Calculated properties

Formula, Space group, Case, Theory, E_surf [J m-2]
ytterbium pyrogermanate(110) surface, "Fd-3m, #227", terminated by a half-occupied layer of YbGe over 2 O, r²SCAN, 2.4
Pb2CrF7(10-2) surface, "P2_1/c, #14", "terminated by F over F, F and F", r2SCAN+U, 0.3
Sc5Ga3, P63/mcm, "(11-22) surface, ending in Ga over 2 Sc", r²SCAN, 1.3
GdRu2Ge2(101) surface, "I4/mmm, #139", terminated by Ge over Ru, r²SCAN, 1.9
BaMoF6(10-1) surface, "P-1, #2", "terminated by F over F, F and BaMo", r2SCAN+U, 0.3
FeSb2O6(100) surface, "P4_2/mnm, #136", terminated by 3 O over FeSb2, r²SCAN, 1.3
NbVP(001) surface, "Pnma, #62", terminated by Nb over P, r²SCAN, 2.5
BaMoO3(SeO3), "P2_1/c, #14", "(010) facet, terminated by a half-occupied layer of O over O, Mo, a half-occupied layer of O and Se", r²SCAN, 0.4
LaRu2B2, Fddd, "(010) surface, ending in B over LaRu2", r²SCAN, 2.0
Co2AlSi(110) surface, "Fm-3m, #225", terminated by Co2AlSi over Co2AlSi, r²SCAN, 1.9
Nb3CrB7(100) surface, "Cmcm, #63", terminated by Nb3CrB7 over Nb3CrB7, r²SCAN, 3.3
Ba3MoN3(10-11) surface, "P6_3/m, #176", terminated by Ba over Ba and N, r2SCAN+rVV10, 0.8
beta-osmium tetraphosphide(11-2) surface, -, terminated by 2 P over 3 P, r²SCAN, 1.3
La4N2Se3, C2/c, "(101) surface, ending in N over LaSe", r2SCAN+rVV10, 0.7
TaMn2 Laves phase(10-10) surface, -, terminated by Mn over 2 Ta, r²SCAN, 2.5
Ca10(PO4)6Se(01-11) surface, "P-3, #147", "terminated by a half-occupied layer of O over a half-occupied layer of Ca, a half-occupied layer of O and O", r²SCAN, 0.8
Fe5Ge(10-11) surface, "P-3m1, #164", terminated by a half-occupied layer of Fe over Fe2Ge, r²SCAN, 2.3
C15 ScIr2, Fd-3m, "(111) surface, ending in half a plane of Ir over Sc", r²SCAN, 2.3
Mg2PdGa2(010) surface, "C2/m, #12", terminated by Mg2PdGa2 over Mg2PdGa2, r²SCAN, 1.0
Co2ZnGe, Fm-3m, "(111) surface, ending in half a plane of Zn over Co", r²SCAN, 1.9
Pt3Si(011) surface, "Pnma, #62", terminated by Pt over PtSi, r²SCAN, 1.6
lanthanum fluoride(0001) surface, "P6_3/mmc, #194", terminated by F over LaF, r²SCAN, 0.6
InTe2Se, P21/m, "(10-1) surface, ending in TeSe over Te", r2SCAN+rVV10, 0.3
Nb2(PO4)3(100) surface, "C2/c, #15", terminated by O over PO, r²SCAN, 0.8
Bi6MnSe10(0001) surface, "R-3m, #166", "terminated by Se over Bi, Se, Bi, Se, Se, Bi and Se", r2SCAN+rVV10, 0.1
NaIO2F2(110) surface, "Cmcm, #63", terminated by a half-occupied layer of Na over F, r²SCAN, 0.4
UNi4Sn(100) surface, "F-43m, #216", terminated by a half-occupied layer of U over 2 Ni, r²SCAN, 1.4
zircon-type terbium chromate(V), -, "(100) facet, terminated by O over TbCrO2", r²SCAN, 0.6
Mn3Ge5(100) surface, "P-4n2, #118", "terminated by Ge (out of 3 Ge) over Ge, Ge, 2 Ge (out of 3 Ge), 6 Mn and 3 Ge", r²SCAN, 1.1
K3AuSn4, Pmmn, "(100) surface, ending in Sn over K3AuSn2", r²SCAN, 0.3
Zr2N2Se(0001) surface, "P6_3/mmc, #194", terminated by a half-occupied layer of Se over Zr, r²SCAN, 1.0
TlYTe2(01-12) surface, "R-3m, #166", terminated by Te over TlY, r2SCAN+rVV10, 0.6